Computed values

Crystal; Space group; Case; Method; Remark; Result; observed
HfZr5Ru4; P4/mmm; -; r²SCAN; -; "lattice parameter a 3.261 angstrom; c lattice constant 17.24 angstrom; calculated density 9.409 g/cm³; average nearest-neighbor distance ⟨dNN⟩ 2.851 angstrom; minimum distance between any two atoms 2.814 angstrom"; -
rhombohedral Ti₃Cr₂C₂N₃; R3̄m; neutral Cr-site vacancy, 40-atom supercell, referenced to the pure elements; GGA-PBEsol; -; defect formation energy 2.4 eV; -
hexagonal Ni₂Cu₃Al₃(101̄0) surface; P6̄2m; 5.6 Å thick layer; HSE; -; vacuum work function 4.5 eV; -
tetragonal Ca₂Pd₃(100) surface; P4/mbm; 14.0 Å thick layer; GGA-PBEsol; -; computed band gap 0.0 eV; -
orthorhombic Mg₃PdGa; Pmmn; -; optB88-vdW; doubtful: it includes the strain energy of another functional's geometry; E_form -0.4 eV atom⁻¹; -
monoclinic Mo₃VSe₇Te; Cm; -; r²SCAN+D3(BJ); -; "lattice parameter a 11.59 angstrom; length of lattice vector b 6.690 angstrom; c lattice constant 6.708 angstrom; calculated density 6.785 g/cm³; average nearest-neighbor distance ⟨dNN⟩ 2.511 angstrom; β (conventional cell) 106.5 deg"; -
tetragonal YAlN₂; P4/mmm; -; HSE; -; "hole effective mass (harmonic mean over directions) 0.317 m₀; formation energy referenced to the Fm3̄m phases of YN and AlN 514.1 meV atom⁻¹"; -
orthorhombic Hf₃Zr₂Mn(100) surface; Cmmm; 9.7 Å thick layer; r²SCAN+rVV10; doubtful: it includes the strain energy of another functional's geometry; γ_surf 2.0 J m⁻²; -
triclinic Hf₂Ta₃Mo₃C₈; P1; neutral Ta-on-Hf antisite (site 1 of 2), 32 atoms per supercell; HSE; doubtful: the cells may differ in a second way, such as a distortion that only some of them made, so their differences needn't come from the stated change; density of states N(E) averaged over approximately EF ± 0.4 eV 0.203 states/eV per atom; -
monoclinic Hf₅TiSi₆; C2; -; r²SCAN; -; E_form -0.8 eV atom⁻¹; -
cubic ordered CrFe₂Al₀.₂₅Ga₀.₇₅; P4̄3m; -; GGA-PBEsol; doubtful; net magnetic moment μ 0.6 μB/atom; -
monoclinic Sn₃Cl₈; P2₁/c; -; r²SCAN+rVV10; -; electron effective mass m* 2.59 m₀; -
NiAs-type BaO; P63/mmc; (11-20) surface, 15.0 Å film; SCAN+rVV10; -; computed band gap 1.5 eV; bulk BaO (rocksalt, Fm-3m): band gap 4.0 eV
Cd2B2O5; P-1; -; CAM-B3LYP; -; "computed widest band gap in the vicinity of the Fermi level 7.574 eV; computed ε(lowest unoccupied) − ε(highest occupied) 7.574 eV"; -
Al4AsPSb2; P2/m; -; SCAN+rVV10; doubtful: it includes the strain energy of another functional's geometry; formation energy referenced to the R3̄m phases of Al₂AsSb and Al₂PSb 3.892 meV atom⁻¹; -
CsCl-type uranium monoantimonide; -; -; PBEsol+SOC; -; net magnetic moment μ 1.3 μB/atom; -
tetragonal Ir₃Ge; I4/mcm; -; optB86b-vdW; -; density of states N(E) averaged over approximately EF ± 0.2 eV 0.597 states/eV per atom; -
trigonal lutetium oxyselenide(112̄0) surface; P3̄m1; 5.6 Å thick layer; PBEsol+D3; -; electron affinity χ 2.5 eV; -
rhombohedral RbIrTe₂(112̄0) surface; R3̄m; 8.2 Å thick layer; SCAN; doubtful: it includes the strain energy of another functional's geometry; γ_surf 0.6 J m⁻²; -
BaSi2; P4332; Rb substituting for Ba, 1 in 8; r²SCAN; -; energy of substitution 1.5 eV; -
monoclinic Cd₂Sn₄Zn₂O₇N; Cm; middle dopant–dopant configuration; B3LYP; doubtful: it includes the strain energy of another functional's geometry; binding energy Eb of the defect pair (negative for attraction) -1.220 eV; -
tetragonal RbNa₂NiO₂(100) surface; I4/mmm; 6.9 Å thick layer; GGA-PBEsol; -; "density of states N(E) averaged over approximately EF ± 0.2 eV 0.758 states/eV per atom; spin polarization near the Fermi level -98.17 %; highest spin magnetic moment among all atomic sites 0.825 Bohr magnetons"; -
HfNbPtS6; P3m1; neutral Pt interstitial, 36-atom cell, from the pure elements; rMS-RPBEl; doubtful: it includes the strain energy of another functional's geometry; defect formation energy 1.0 eV; -
hexagonal zirconium monophosphide; P6₃/mmc; B on the P site (site 1 of 2), 1-in-16 replacement; TM; doubtful: it includes the strain energy of another functional's geometry; energy of substitution 1.7 eV; -